First-principles data

amorphous Hf0.82Al0.1Mg0.08O1.87 / r2SCAN with HSE06's shift (remark: a learned potential made the glass) / calculated Tauc bandgap Eg 5.53 eV / refractive index at a wavelength of 633 nm 2.047
amorphous silicon aluminum boron oxynitride (Al/(Si+Al+B) = 0.1, B/(Si+Al+B) = 0.09, N/(N+O) = 0.75) / r2SCAN with HSE06's shift (remark: a learned potential made the glass) / calculated Tauc bandgap Eg 4.94 eV / refractive index at a wavelength of 633 nm 1.912
amorphous Ta0.62Zr0.38O2.31 / r2SCAN with HSE06's shift (remark: a learned potential made the glass) / calculated Tauc bandgap Eg 4.75 eV / refractive index at a wavelength of 633 nm 2.134
amorphous Si0.84B0.16O1.92 / r2SCAN with HSE06's shift (remark: a learned potential made the glass) / calculated Tauc bandgap Eg 8.50 eV / refractive index at a wavelength of 633 nm 1.454
amorphous In0.7Ga0.16W0.14O1.71 / r2SCAN with HSE06's shift (remark: a learned potential made the glass) / calculated Tauc bandgap Eg 2.96 eV / refractive index at a wavelength of 633 nm 2.076
amorphous Ge0.17Sb0.25Te0.37Se0.21 / r2SCAN with HSE06's shift (remark: a learned potential made the glass; this method failed a lab check: Tauc gap, between like materials) / calculated Tauc bandgap Eg 0.801 eV
amorphous Bi55Ba45 oxide / r2SCAN with HSE06's shift (remark: a learned potential made the glass) / calculated Tauc bandgap Eg 3.04 eV / refractive index at a wavelength of 633 nm 2.139
amorphous Ti0.38Hf0.33La0.29O1.855 / r2SCAN with HSE06's shift (remark: a learned potential made the glass) / calculated Tauc bandgap Eg 4.52 eV / refractive index at a wavelength of 633 nm 2.156
amorphous In0.12Ge0.43Te0.22Se0.23 / r2SCAN with HSE06's shift (remark: a learned potential made the glass; this method failed a lab check: Tauc gap, between like materials) / calculated Tauc bandgap Eg 0.334 eV
amorphous Zr0.94Al0.06O1.97 / r2SCAN with HSE06's shift (remark: a learned potential made the glass) / calculated Tauc bandgap Eg 5.11 eV / refractive index at a wavelength of 633 nm 2.177
amorphous Ga25Ge14Se61 / r2SCAN with HSE06's shift (remark: a learned potential made the glass; this method failed a lab check: Tauc gap, between like materials) / calculated Tauc bandgap Eg 1.64 eV
amorphous Ti0.45Zn0.31Ba0.15Ta0.09O1.585 / r2SCAN with HSE06's shift (remark: a learned potential made the glass) / calculated Tauc bandgap Eg 4.40 eV / refractive index at a wavelength of 633 nm 2.122
amorphous Hf0.45Si0.34Al0.11Y0.1O1.895 / r2SCAN with HSE06's shift (remark: a learned potential made the glass) / calculated Tauc bandgap Eg 5.98 eV / refractive index at a wavelength of 633 nm 1.849
amorphous Ge39As31Se30 / r2SCAN with HSE06's shift (remark: a learned potential made the glass; this method failed a lab check: Tauc gap, between like materials) / calculated Tauc bandgap Eg 0.689 eV
amorphous Si0.55Al0.25Zn0.2O1.675 / r2SCAN with HSE06's shift (remark: a learned potential made the glass) / calculated Tauc bandgap Eg 5.46 eV / refractive index at a wavelength of 633 nm 1.567
amorphous Ge0.17Te0.45Se0.38 / r2SCAN with HSE06's shift (remark: a learned potential made the glass; this method failed a lab check: Tauc gap, between like materials) / calculated Tauc bandgap Eg 0.882 eV
amorphous Hf0.52Zr0.31Ta0.17O2.085 / r2SCAN with HSE06's shift (remark: a learned potential made the glass) / calculated Tauc bandgap Eg 4.97 eV / refractive index at a wavelength of 633 nm 2.130
amorphous Hf0.59Si0.3Al0.11O1.945 / r2SCAN with HSE06's shift (remark: a learned potential made the glass) / calculated Tauc bandgap Eg 5.81 eV / refractive index at a wavelength of 633 nm 1.836
amorphous Sn0.57Al0.35In0.08O1.785 / r2SCAN with HSE06's shift (remark: a learned potential made the glass) / calculated Tauc bandgap Eg 2.86 eV / refractive index at a wavelength of 633 nm 1.949
amorphous Hf0.74La0.18Si0.08O1.91 / r2SCAN with HSE06's shift (remark: a learned potential made the glass) / calculated Tauc bandgap Eg 5.52 eV / refractive index at a wavelength of 633 nm 2.044
amorphous Si0.53Y0.25Ti0.22O1.875 / r2SCAN with HSE06's shift (remark: a learned potential made the glass) / calculated Tauc bandgap Eg 4.64 eV / refractive index at a wavelength of 633 nm 1.788
amorphous hafnium zirconium silicon aluminum oxynitride (Zr/(Hf+Zr+Si+Al) = 0.09, Si/(Hf+Zr+Si+Al) = 0.08, Al/(Hf+Zr+Si+Al) = 0.06, N/(N+O) = 0.22) / r2SCAN with HSE06's shift (remark: a learned potential made the glass) / calculated Tauc bandgap Eg 4.08 eV / refractive index at a wavelength of 633 nm 2.216
amorphous Ge0.21As0.09Te0.28Se0.42 / r2SCAN with HSE06's shift (remark: a learned potential made the glass; this method failed a lab check: Tauc gap, between like materials) / calculated Tauc bandgap Eg 1.13 eV
amorphous Hf0.62Mg0.14Al0.13La0.11O1.74 / r2SCAN with HSE06's shift (remark: a learned potential made the glass) / calculated Tauc bandgap Eg 5.54 eV / refractive index at a wavelength of 633 nm 2.014
amorphous Si0.77B0.23O1.89 / r2SCAN with HSE06's shift (remark: a learned potential made the glass) / calculated Tauc bandgap Eg 8.39 eV / refractive index at a wavelength of 633 nm 1.465
amorphous Hf0.79La0.13Y0.08O1.9 / r2SCAN with HSE06's shift (remark: a learned potential made the glass) / calculated Tauc bandgap Eg 5.46 eV / refractive index at a wavelength of 633 nm 2.079
amorphous Zn0.46Sn0.23Si0.17W0.14O1.68 / r2SCAN with HSE06's shift (remark: a learned potential made the glass) / calculated Tauc bandgap Eg 3.58 eV / refractive index at a wavelength of 633 nm 1.922
amorphous Hf54Y35Al11 oxide / r2SCAN with HSE06's shift (remark: a learned potential made the glass) / calculated Tauc bandgap Eg 5.49 eV / refractive index at a wavelength of 633 nm 2.030
amorphous Ti0.73Ge0.18Si0.09O2 / r2SCAN with HSE06's shift (remark: a learned potential made the glass) / calculated Tauc bandgap Eg 4.12 eV / refractive index at a wavelength of 633 nm 2.180
amorphous Si0.46Al0.37P0.12Zr0.05O1.875 / r2SCAN with HSE06's shift (remark: a learned potential made the glass) / calculated Tauc bandgap Eg 6.10 eV / refractive index at a wavelength of 633 nm 1.528
amorphous silicon zirconium calcium aluminum oxynitride (Zr/(Si+Zr+Ca+Al) = 0.17, Ca/(Si+Zr+Ca+Al) = 0.1, Al/(Si+Zr+Ca+Al) = 0.09, N/(N+O) = 0.28) / r2SCAN with HSE06's shift (remark: a learned potential made the glass) / calculated Tauc bandgap Eg 4.42 eV / refractive index at a wavelength of 633 nm 1.794
amorphous Ti0.51Al0.27Nb0.22O1.975 / r2SCAN with HSE06's shift (remark: a learned potential made the glass) / calculated Tauc bandgap Eg 4.06 eV / refractive index at a wavelength of 633 nm 2.213